| Crystal | Case | Theory | Remark | Result |
|---|---|---|---|---|
| the reaction cyclo[CH2CH2CH2CH2CH2CH2]* → cyclo[CH2CH2CH2CH2CH2CH]* + H* on Rh(111) | - | harmonic transition-state theory on RPBE//rev-vdW-DF2 | - | base-10 logarithm of the per-site reverse rate constant in s⁻¹ at 300 °C and unit coverages 9.3; log10 of the reactive sticking coefficient at 300 °C -12.7 |
| BF* → B* + F* on B-precovered Mo(321) (23.4 B atoms/nm²) | A = 1.11 nm² | harmonic transition-state theory on RPBE//rev-vdW-DF2 | the surface itself rearranges; the layer rearranges into a lower form than its reference; the layer has a lower arrangement that the search missed | base-10 logarithm of the per-site reverse rate constant in s⁻¹ at 300 °C and unit coverages 7.7 |
| AlH<sub>2</sub>Cl(ads) → AlHCl(ads) + H(ads) on NiAl(110) with mixed Al/Ni termination | - | harmonic transition-state theory on optB88-vdW//rev-vdW-DF2 | the same calculation in rev-vdW-DF2 missed its lab check on barriers | base-10 logarithm of the per-site reverse rate constant in s⁻¹ at 300 °C and unit coverages 11.2; log10 of the reactive sticking coefficient at 300 °C 0.0 |
| dissociation of SiCl<sub>2</sub>N(C(CH<sub>3</sub>)(NCH(CH<sub>3</sub>)<sub>2</sub>))(CH(CH<sub>3</sub>)<sub>2</sub>)* into SiClN(C(CH<sub>3</sub>)(NCH(CH<sub>3</sub>)<sub>2</sub>))(CH(CH<sub>3</sub>)<sub>2</sub>)* and Cl* on Ni/Si-terminated NiSi(111) | - | harmonic transition-state theory on r2SCAN+rVV10//rev-vdW-DF2 | the same calculation in rev-vdW-DF2 missed its lab check on barriers; the surface itself rearranges; the barrier may be too low, as DFT didn't follow the whole path | base-10 logarithm of the per-site reverse rate constant in s⁻¹ at 300 °C and unit coverages 2.6 |
| dissociation of adsorbed C2 into 2 C adatoms on Si-terminated TaSi<sub>2</sub>(10-12) | - | harmonic transition-state theory on RPBE//rev-vdW-DF2 | the surface itself rearranges; the saddle has no imaginary mode on a rigid slab | base-10 logarithm of the per-site reverse rate constant in s⁻¹ at 300 °C and unit coverages 6.8 |
| elementary step AlH(hfac)* → hfac* + AlH* over Ir(111) | hfac: hexafluoroacetylacetonate | harmonic transition-state theory on RPBE//rev-vdW-DF2 | - | base-10 logarithm of the per-site reverse rate constant in s⁻¹ at 300 °C and unit coverages 10.9 |
| reaction cyclo[CH(SiI3)CHCHCHCH]* → (Cp)* + SiI3* on Sc/Si-terminated ScSi(010) (axes c < a < b) | - | harmonic transition-state theory on optB88-vdW//rev-vdW-DF2 | the same calculation in rev-vdW-DF2 missed its lab check on barriers; the program warned about an electronic state; it probably has a faster way to split; only an estimate, as no saddle converged; a reactant or product has no intact minimum | base-10 logarithm of the per-site reverse rate constant in s⁻¹ at 300 °C and unit coverages -18.2 |
| splitting of surface-bound HCl into adsorbed chlorine and hydrogen atoms on Co(0001) | - | harmonic transition-state theory on RPBE//rev-vdW-DF2 | the path may rise further; only an estimate, as no saddle converged | base-10 logarithm of the per-site reverse rate constant in s⁻¹ at 300 °C and unit coverages -2.1; log10 of the reactive sticking coefficient at 300 °C -5.9 |
| *Al(CH<sub>3</sub>CH(CH<sub>2</sub>)CH<sub>3</sub>)3 + *IrCl(CO)<sub>3</sub> → *Al(CH<sub>3</sub>CH(CH<sub>2</sub>)CH<sub>3</sub>)3Cl + *Ir(CO)<sub>3</sub> step over the Al–Ir-terminated IrAl (110) facet | - | harmonic transition-state theory on RPBE//rev-vdW-DF2 | a bond is so stretched that an adsorbate may be little more than its pieces; only an estimate, as no saddle converged | base-10 logarithm of the per-site reverse rate constant in s⁻¹ at 300 °C and unit coverages 0.4 |
| elementary step CH<sub>2</sub>OH* → HCHO* + H* on Si-terminated MoSi<sub>2</sub>(10-11) (hexagonal phase) | - | harmonic transition-state theory on rev-vdW-DF2 | this method missed its lab check on barriers | base-10 logarithm of the per-site reverse rate constant in s⁻¹ at 300 °C and unit coverages 0.3 |
| BC* dissociation into B* and C* on the Si-terminated NiSi<sub>2</sub>(111) surface | - | harmonic transition-state theory on r2SCAN+rVV10//rev-vdW-DF2 | the same calculation in rev-vdW-DF2 missed its lab check on barriers; a lower minimum than the products' lies just after the saddle | base-10 logarithm of the per-site reverse rate constant in s⁻¹ at 300 °C and unit coverages 9.3 |
| reaction CH<sub>3</sub>N(CH<sub>3</sub>)CH<sub>2</sub>C(CH<sub>3</sub>)O* + O* → CH<sub>3</sub>N(CH<sub>3</sub>)CH<sub>2</sub>C(CH<sub>2</sub>)O* + OH* on the Cu(111) surface | - | harmonic transition-state theory on rev-vdW-DF2 | this method missed its lab check on barriers | base-10 logarithm of the per-site reverse rate constant in s⁻¹ at 300 °C and unit coverages 8.9 |
| the reaction WCl5* → WCl4* + Cl* on Si-terminated tetragonal WSi2(112) precovered with 14.5 Si per nm² | 1.24 nm² cell | harmonic transition-state theory on r2SCAN+rVV10//rev-vdW-DF2 | the same calculation in rev-vdW-DF2 missed its lab check on clean surfaces' barriers; the surface itself rearranges; an adsorbed state may be short-lived; the search may have missed a lower arrangement of the layer | base-10 logarithm of the per-site reverse rate constant in s⁻¹ at 300 °C and unit coverages 4.0 |
| the reaction Co(CH2CHCH2)(CO)3* + H* → Co(CO)3* + CH3CHCH2* on Si-terminated CoSi2(111) | - | harmonic transition-state theory on optB88-vdW//rev-vdW-DF2 | the same calculation in rev-vdW-DF2 missed its lab check on barriers; the path may rise further; a lower path, on which other bonds change too, may exist; only an estimate, as no saddle converged | base-10 logarithm of the per-site reverse rate constant in s⁻¹ at 300 °C and unit coverages -6.3 |
| Ta(NH)Cl<sub>5</sub>* dissociation to Ta(NH)Cl<sub>4</sub>* + Cl* over ε-TaN(10-11) with N termination | - | harmonic transition-state theory on optB88-vdW//rev-vdW-DF2 | the same calculation in rev-vdW-DF2 missed its lab check on barriers; a bond is so stretched that an adsorbate may be little more than its pieces | base-10 logarithm of the per-site reverse rate constant in s⁻¹ at 300 °C and unit coverages -10.4 |
| SiH<sub>3</sub>I* -> SiH<sub>3</sub>* + I* on IrSi(011) with Si termination, in the b < a < c setting | - | harmonic transition-state theory on RPBE//rev-vdW-DF2 | the saddle has no imaginary mode on a rigid slab; it probably has a faster way to split; the saddle is mainly another motion than the bond's breaking | base-10 logarithm of the per-site reverse rate constant in s⁻¹ at 300 °C and unit coverages -1.2; log10 of the reactive sticking coefficient at 300 °C -5.9 |
| the reaction SiHCH3* → SiCH3* + H* on Ru(0001) | - | harmonic transition-state theory on RPBE//rev-vdW-DF2 | - | base-10 logarithm of the per-site reverse rate constant in s⁻¹ at 300 °C and unit coverages 11.1 |
| the reaction CH3CHC* → CH2CHC* + H* on Mo/N-terminated β-Mo2N(001) | - | harmonic transition-state theory on r2SCAN+rVV10//rev-vdW-DF2 | the same calculation in rev-vdW-DF2 missed its lab check on barriers; the program warned about an electronic state | base-10 logarithm of the per-site reverse rate constant in s⁻¹ at 300 °C and unit coverages 4.8 |
| the reaction BBB* → B2* + B* on Al/Co-terminated CoAl(110) | - | harmonic transition-state theory on r2SCAN+rVV10//rev-vdW-DF2 | the same calculation in rev-vdW-DF2 missed its lab check on barriers; the surface itself rearranges; the saddle has no imaginary mode on a rigid slab; the slab's lower magnetic state isn't used | base-10 logarithm of the per-site reverse rate constant in s⁻¹ at 300 °C and unit coverages 9.3 |
| reaction Ti(N(CH3)2)4* → Ti(N(CH3)2)3* + N(CH3)2* on Si-terminated C54-TiSi2(111) | - | harmonic transition-state theory on RPBE//rev-vdW-DF2 | - | base-10 logarithm of the per-site reverse rate constant in s⁻¹ at 300 °C and unit coverages 8.0; log10 of the reactive sticking coefficient at 300 °C -16.2 |
| the reaction Ru(C2H5)Cl3* → Ru(C2H4)Cl3* + H* on Al-terminated RuAl(100) | - | harmonic transition-state theory on optB88-vdW//rev-vdW-DF2 | the same calculation in rev-vdW-DF2 missed its lab check on barriers; the program warned about an electronic state | base-10 logarithm of the per-site reverse rate constant in s⁻¹ at 300 °C and unit coverages -1.1 |
| surface reaction CH<sub>2</sub>CHC(O)CHCHCHC_ads → CH<sub>2</sub>CHC(O)CHCCHC_ads + H_ads on single-crystal Ni(111) | - | harmonic transition-state theory on r2SCAN+rVV10//rev-vdW-DF2 | the same calculation in rev-vdW-DF2 missed its lab check on barriers | base-10 logarithm of the per-site reverse rate constant in s⁻¹ at 300 °C and unit coverages 7.8 |
| reaction CH<sub>3</sub>OH* + O* → CH<sub>3</sub>O* + OH* on the W(110) surface | - | harmonic transition-state theory on RPBE//rev-vdW-DF2 | - | base-10 logarithm of the per-site reverse rate constant in s⁻¹ at 300 °C and unit coverages 9.9 |
| reaction CHC* → CH* + C* on Al-terminated θ-CuAl<sub>2</sub>(001) | - | harmonic transition-state theory on optB88-vdW//rev-vdW-DF2 | the same calculation in rev-vdW-DF2 missed its lab check on barriers | base-10 logarithm of the per-site reverse rate constant in s⁻¹ at 300 °C and unit coverages -0.7 |